We ran harmonic transition-state theory on RPBE//rev-vdW-DF2 on the Ir(CH$_{2}$CHCH$_{2}$)$_{2}$ + O → Ir(CH$_{2}$CHCH$_{2}$)(CH$_{2}$CHCH) + OH reaction with all species adsorbed on Ir(100) and found that its log10 k$_{fwd}$ (s⁻¹ per site, unit coverages) at 200 °C is 5.0, its log10 k$_{fwd}$ (s⁻¹ per site, unit coverages) at 300 °C is 6.3, its log10 k$_{fwd}$ (s⁻¹ per site, unit coverages) at 400 °C is 7.3 and its log10 k$_{b}$ (s⁻¹ per site, unit coverages) at 300 °C is 1.5.